Al/Co-terminated CoAl(110) with adsorbed CH3I
functional: RPBE//rev-vdW-DF2
remark: the same calculation in rev-vdW-DF2 missed its lab check on binding energies
harmonic free energy of adsorption at 10 Pa (200 °C): 0.85 eV
harmonic free energy of adsorption at 10 Pa (300 °C): 1.08 eV
harmonic free energy of adsorption at 10 Pa (400 °C): 1.30 eV

Rh(111) with adsorbed RhF6
functional: r2SCAN+rVV10//rev-vdW-DF2
remark: the same calculation in rev-vdW-DF2 missed its lab check on binding energies; the energy of spin polarization is rev-vdW-DF2's; the slab's lower magnetic state isn't used
harmonic free energy of adsorption at 10 Pa (200 °C): -3.53 eV
harmonic free energy of adsorption at 10 Pa (300 °C): -3.29 eV
harmonic free energy of adsorption at 10 Pa (400 °C): -3.05 eV

Mo(110) with adsorbed BH2Br
functional: optB88-vdW//rev-vdW-DF2
remark: the same calculation in rev-vdW-DF2 missed its lab check on binding energies; some starts fell apart, so it may be short-lived
harmonic free energy of adsorption at 10 Pa (200 °C): -1.54 eV
harmonic free energy of adsorption at 10 Pa (300 °C): -1.27 eV
harmonic free energy of adsorption at 10 Pa (400 °C): -1.01 eV

AlH(CH3)I adsorbed on the Al-terminated Al3Ti(110) surface
functional: optB88-vdW//rev-vdW-DF2
remark: the same calculation in rev-vdW-DF2 missed its lab check on binding energies
harmonic free energy of adsorption at 10 Pa (200 °C): -0.54 eV
harmonic free energy of adsorption at 10 Pa (300 °C): -0.27 eV
harmonic free energy of adsorption at 10 Pa (400 °C): -0.01 eV